vdW-DF2 run on PbMnWO₆ (#149), parallel spin alignment finished: computed bandgap energy = 0.91 eV
PBEsol+DMFT run on Zr₃FeSe₆ (#148) finished: computed bandgap energy = 0.00 eV
PBEsol+SOC run on FeAl₂B₂ (#127) finished: computed bandgap energy = 0.00 eV
HSE06 run on Ni2AgSn (Ama2), at 6 GPa finished: computed bandgap energy = 0.00 eV
HSE06 run on MoZr2Se3Te3 (P3m1) finished: computed bandgap energy = 0.00 eV
WC run on ScHfIn (P4/nmm) finished: computed bandgap energy = 0.00 eV
GGA-PBEsol run on Ge3ZnS4 (R-3m), on the lattice of Sn3ZnS4 finished: computed bandgap energy = 0.32 eV
HSE06 run on Sr₂Pt₆Sn (#12), lattice parameters set to Sr₂Ni₆Sn values finished: computed bandgap energy = 0.00 eV
GW (G₀W₀@PBE) run on PbLa₂ZrO₆ (#155) finished: computed bandgap energy = 2.51 eV
r²SCAN run on Ca4WSnO8 (P4/mmm) finished: computed bandgap energy = 0.00 eV
TM run on SrSi₄O₉ (#188), lattice parameters set to BaSi₄O₉ values finished: computed bandgap energy = 4.07 eV
evGW0@r²SCAN run on MoF₆ (#62), -0.75% uniaxial deformation along [001] finished: computed bandgap energy = 8.19 eV
HSE06 run on Cu₂Ge₂SSe₃ (#139), at 4 GPa finished: computed bandgap energy = 0.00 eV
HSE06 run on ZrMoSi₂C₄ (#156), P3m1 ordered phase, 20% dissimilar pairs finished: computed bandgap energy = 0.00 eV
GLLB-SC run on NaS (#64), shear strain of +0.75% between the [100] and [010] directions finished: computed bandgap energy = 3.74 eV
HSE06+D3 run on C6H7NO3 (P21/m) finished: computed bandgap energy = 4.55 eV